| Compound | Symmetry | System | Theory | Remark | Result |
|---|---|---|---|---|---|
| 4H-SiC | P63mc | W on Si's site, 4H polytype, quasi-cubic (k) Si site, neutral, 2 unpaired electrons, averaged over directions | HSE06 (partly with r²SCAN force constants) + T-matrix and Boltzmann transport | the same calculation in r2SCAN missed its lab check; leaves out scattering by the defect's spin or reorientation; rough, as it's largely extrapolated to long waves; from a small supercell, whose images affect the defect strongly | κph (T = 300 K, n_def = 1 × 10²¹ cm⁻³) 38.2 W/mK |
| C | Fd-3m | Cl on C's site, charge +1, no free-carrier scattering, 1e20 defects/cm³ | PBEsol (partly with r²SCAN force constants) + T-matrix and Boltzmann transport | the same calculation in r2SCAN missed its lab check on dopants that give free carriers; from a small supercell, whose images affect the defect strongly; the force constants are rough | lattice thermal conductivity κL at 300 K in the mass-only approximation for defect scattering 892 W/mK; κL (300 K, defect IFC perturbation only) 517 W/mK |
| 2H-AlN | - | C replacing Al (CAl), charge +1, no free-carrier scattering, 1e20 defects/cm³, averaged over directions | PBEsol (partly with r²SCAN force constants) + T-matrix and Boltzmann transport | the same calculation in r2SCAN missed its lab check on dopants that give free carriers; the defect's scattering is probably a little low | κL (300 K, defect IFC perturbation only) 223 W/mK |
| β-Ga2O3 | C2/m | Zn on Ga's site, tetrahedral Ga site, charge -1, no free-carrier scattering, 1e20 defects/cm³, averaged over directions | r²SCAN + T-matrix and Boltzmann transport | this method missed its lab check on dopants that give free carriers; the defect's scattering is probably a little low | κL (300 K, defect IFC perturbation only) 17.6 W/mK |
| zinc-blende GaAs | F4̄3m, No. 216 | Ba replacing Ga (BaGa), charge -1, Ba relaxed off the site, no free-carrier scattering, 1e20 defects/cm³ | PBEsol (partly with r²SCAN force constants) + T-matrix and Boltzmann transport | the same calculation in r2SCAN missed its lab check on dopants that give free carriers; the defect's scattering is probably a little low; from a small supercell, whose images affect the defect strongly; rough, as an atom is too loosely held to be harmonic | κL (300 K, defect IFC perturbation only) 10.9 W/mK |
| diamond cubic Si | Fd-3m | O on Si's site, neutral, O relaxed off the site, like an interstitial beside a vacancy, 1e20 defects/cm³ | PBEsol (partly with r²SCAN force constants) + T-matrix and Boltzmann transport | the same calculation in r2SCAN missed its lab check; from a small supercell, whose images affect the defect strongly | lattice thermal conductivity κL at 300 K in the mass-only approximation for defect scattering 124 W/mK; κL (300 K, defect IFC perturbation only) 40.2 W/mK |
| zinc-blende Ge₀.₅Si₀.₅ | F4̄3m, No. 216 | Ga replacing Ge (GaGe), ordered model, charge -1, no free-carrier scattering, 1e20 defects/cm³ | HSE06 (partly with r²SCAN force constants) + T-matrix and Boltzmann transport | the same calculation in r2SCAN missed its lab check on dopants that give free carriers; the real, disordered material conducts heat much less well | lattice contribution to thermal conductivity at 300 K including boundary scattering with Lb = 20 nm 10.2 W/mK; lattice contribution to thermal conductivity at 300 K including boundary scattering with Lb = 100 nm 27.2 W/mK; lattice contribution to thermal conductivity at 300 K including boundary scattering with Lb = 1000 nm 64.9 W/mK |
| MgO | Fm-3m | V on Mg's site, neutral, 3 unpaired electrons, 1e20 defects/cm³ | r²SCAN + T-matrix and Boltzmann transport | this method missed its lab check; leaves out scattering by the defect's spin or reorientation | lattice contribution to thermal conductivity at 300 K including boundary scattering with Lb = 20 nm 18.4 W/mK; lattice contribution to thermal conductivity at 300 K including boundary scattering with Lb = 100 nm 29.7 W/mK; lattice contribution to thermal conductivity at 300 K including boundary scattering with Lb = 1000 nm 40.1 W/mK |
| zinc-blende CdTe | F-43m | Zn on Cd's site, neutral, 1e20 defects/cm³ | HSE06 (partly with r²SCAN force constants) + T-matrix and Boltzmann transport | the same calculation in r2SCAN missed its lab check; a lower structure may have been missed; this charge state may not be the stable one | lattice thermal conductivity κL at 300 K in the mass-only approximation for defect scattering 6.39 W/mK; κL (300 K, defect IFC perturbation only) 6.37 W/mK |